Calculated properties

The reaction MoO2Cl2 → MoOCl2* + O* on NH2- and H-passivated Si(100)-(2×1) with one of each on every dimer and the NH2 groups lined up on a single side of the row (1.18 nm² surface unit cell, gas-phase pressure of 10 Pa) was studied in transition-state theory on rev-vdW-DF2//r²SCAN+rVV10 (remark: this method missed its lab check on sticking probabilities; an approximate top, which may be no true saddle; its electronic state is in doubt; with estimated vibrations), where its Arrhenius activation energy of the reaction from the adsorbed state (250 °C) equals 0.70 eV, its log10 of the rate constant of the reaction from the adsorbed state in s⁻¹ (250 °C) equals 6.1, its log10 of the reverse rate constant in s⁻¹ (250 °C) equals -3.3 and its log10 of the reaction probability per collision (250 °C) equals -3.6.
The reaction SiH3(NiPr2) → SiH3* + NiPr2* (SiH3(NiPr2) = (diisopropylamino)silane) at a full inhibitor layer of butanethiol (bound by BuSH → C4H9S* + ½ H2; 6.1 per nm²) on pristine W(110) (1.48 nm² supercell) was studied in rev-vdW-DF2//r²SCAN+rVV10 (remark: not checked against measurements; from a constrained structure, not a true saddle; the inhibitors move aside, over an unknown barrier), where its transition-state energy (relative to the separated reactants) equals 6.75 eV, its activation barrier (from the adsorbed state) equals 7.10 eV and its shift of the transition-state energy by the inhibitor (inhibited less uninhibited surface, each at its best site) equals 9.36 eV.
Within transition-state theory on ωB97M-V//r²SCAN+rVV10, Mo(CO)6 adsorbed on Ge(100)-(2×1), with one H on each dimer atom (1.28 nm² cell) (remark: not checked against measurements) is found to have a log10 of the rate constant of molecular desorption in s⁻¹ (150 °C) of 11.6 and a log10 of the rate constant of molecular desorption in s⁻¹ (250 °C) of 12.6.
The reaction O-H* + AlHMe2 → O-AlHMe* + CH4 (AlHMe2 = hydridodimethylaluminium) at a full inhibitor layer of (dimethylamino)trimethylsilane (bound by SiMe3(NMe2) + H* → SiC3H9* + C2H7N; 2.8 per nm²), less one molecule per cell, on amorphous SiO2 surface bearing 4.1 OH groups per nm² (1.45 nm² surface unit cell, gas-phase pressure of 10 Pa) was studied in transition-state theory on ωB97M-V//r²SCAN+rVV10 (remark: not checked against measurements; one patch of a glass that a learned potential made; the slab has a lower form; with estimated vibrations), where its log10 of the net rate per site in s⁻¹, ignoring competing reactions (150 °C) equals 1.4, its log10 of the net rate per site in s⁻¹, ignoring competing reactions (250 °C) equals 0.9 and its log10 of the net rate per site in s⁻¹, ignoring competing reactions (350 °C) equals 0.5.
The reaction Cu(dmap)2 → Cu(dmap)* + dmap* (Cu(dmap)2 = bis(1-dimethylamino-2-propoxo)copper) on pristine Ru(0001) (1.57 nm² supercell) was studied in r²SCAN+rVV10, where its Cu-O distance at the transition state (a bond that the reaction breaks) equals 2.20 Å, its Cu-N distance at the transition state (a bond that the reaction breaks) equals 3.05 Å and its lower bound on the transition state's imaginary frequency equals 59 cm-1.
The reaction O-[C2H6ClSi]* + HfCl4 → O-HfCl3* + [C2H6ClSi]Cl at a full inhibitor layer of dichlorodimethylsilane (bound by SiMe2Cl2 + H* → SiC2H6Cl* + HCl; 3.3 per nm²), less one molecule per cell, on amorphous HfO2 surface bearing 6.7 OH groups per nm² (1.19 nm² supercell) was studied in rev-vdW-DF2//r²SCAN+rVV10 (remark: not checked against measurements; one patch of a glass that a learned potential made; other bonds change too), where its reaction energy (from the separated reactants to the adsorbed products) equals -0.04 eV and its reaction energy (from the separated reactants to the separated products) equals -0.26 eV.
MoCl5 adsorbed on a full inhibitor layer of aniline (bound by aniline → C6H6N* + ½ H2; 3.7 per nm²) on pristine Cu(110) (1.08 nm² supercell) was studied in transition-state theory on r²SCAN+rVV10 (remark: not checked against measurements; each molecule is taken to wait as the bound ion; it binds more strongly between the inhibitors; the adsorbed precursor is ionized, so this holds only at about one per cell; with estimated vibrations), where its Arrhenius activation energy of molecular desorption (400 °C) equals 1.41 eV, its log10 of the prefactor of molecular desorption in s⁻¹ (400 °C) equals 16.8, its log10 of the rate constant of molecular desorption in s⁻¹ (250 °C) equals 3.2, its log10 of the rate constant of molecular desorption in s⁻¹ (400 °C) equals 6.3 and its log10 of the rate constant of molecular desorption in s⁻¹ (550 °C) equals 8.2.
Within transition-state theory on r²SCAN+rVV10, the reaction C4H12NOSi* + H2 → C4H13NOSi + H* at a full inhibitor layer of bis(dimethylamino)dimethylsilane (bound by SiMe2(NMe2)2 + H* → SiC4H12N* + C2H7N; 1.9 per nm²) on amorphous-like RuO2 layer on Ru(0001) with 3.8 surface OH per nm² (modelling Ru's native oxide) (1.57 nm² surface unit cell, gas-phase pressure of 10 Pa) (remark: this method missed its lab check on layers' densities and losses; one patch of a glass that a learned potential made; the loss may only thin the layer; the reference surface relaxed to a lower form; the surface rearranged as it relaxed) is found to have a log10 of the net rate per site in s⁻¹, ignoring competing reactions (150 °C) of -2.7, a log10 of the net rate per site in s⁻¹, ignoring competing reactions (250 °C) of -0.4, a log10 of the net rate per site in s⁻¹, ignoring competing reactions (350 °C) of 0.9 and a log10 of the net rate per site in s⁻¹, ignoring competing reactions (450 °C) of 1.5.
Tetrakis(dimethylamido)hafnium adsorbed on a full inhibitor layer of (dimethylamino)trimethylsilane (bound by SiMe3(NMe2) → SiC5H14N* + ½ H2; 1.9 per nm²), less one molecule per cell, on bare TaN(100) (cubic, distorted) (1.54 nm² supercell) was studied in rev-vdW-DF2//r²SCAN+rVV10 (remark: not checked against measurements; its electronic state is in doubt; the ideal slab's distortion is peculiar to this cell), where its molecular adsorption energy (negative if bound) equals -1.07 eV.
The reaction Ru(EtCp)2 → Ru(EtCp)* + EtCp* (opening one of the surface's Si-N bonds; Ru(EtCp)2 = bis(ethylcyclopentadienyl)ruthenium) on amorphous Si3N4 with 4.3 × 10¹⁴ F/cm² and 4.3 × 10¹⁴ NH/cm² (1.16 nm² supercell) was studied in rev-vdW-DF2//r²SCAN+rVV10 (remark: r2SCAN+rVV10 missed its lab check on barriers; crowded by its periodic images; its edge-sharing tetrahedra may be unusually reactive; one patch of a glass that a learned potential made; the slab has a lower form), where its activation barrier (from the adsorbed state) equals 2.88 eV.
The reaction Ru(chd)(CO)3 → C9H7O3Ru* + H* (by C-H scission; Ru(chd)(CO)3 = tricarbonyl(1,3-cyclohexadiene)ruthenium) on pristine Co(0001) (0.84 nm² supercell) was studied in rev-vdW-DF2//r²SCAN+rVV10 (remark: r2SCAN+rVV10 missed its lab check on barriers; a higher saddle may lie on the way; a lower path may exist), where its activation barrier (from the adsorbed state) equals 0.54 eV and its transition-state energy (relative to the separated reactants) equals -2.06 eV.
Within transition-state theory on ωB97M-V//r²SCAN+rVV10, trimethylindium adsorbed on a full inhibitor layer of (dimethylamino)trimethylsilane (bound by SiMe3(NMe2) + H* → SiC3H9* + C2H7N; 2.7 per nm²) on amorphous Al2O3 surface bearing 7.2 OH groups per nm² (1.11 nm² surface unit cell, gas-phase pressure of 10 Pa) (remark: not checked against measurements; one patch of a glass that a learned potential made; the slab has a lower form; with estimated vibrations) is found to have a log10 of the equilibrium fractional coverage by the intact molecule, ignoring reactions (250 °C) of -6.3.